DFT results

Pd3P2Se6S2 [P-3m1, no. 164] by r2SCAN+rVV10 => magnetic moment 0.00 μB per atom